Simulation summary

formula & system & functional & remark & restoring force on the fluorine atom at t = 6.85 fs [eV/Å] & restoring force on the fluorine atom at t = 14.51 fs [eV/Å] & restoring force on the fluorine atom at t = 21.83 fs [eV/Å] & restoring force on the fluorine atom at t = 31.92 fs [eV/Å] & restoring force on the fluorine atom at t = 43.36 fs [eV/Å] & restoring force on the fluorine atom at t = 53.7 fs [eV/Å] \\
\hline
initially bare cubic TaN(100), then modified (N replaced by 3 F: 5.2 per nm²) & recoil ejection of F from the surface, kick along the outward normal to the F atom, which has 2 F-Ta bonds to the surface and is outermost, 0.77 nm² cell at 0 K, one trajectory after a recoil of 6.396 eV & r2SCAN molecular dynamics & the fragment may still share charge with the slab where its flight was stopped & 2.60 & 2.37 & 1.85 & 1.16 & 0.57 & 0.38 \\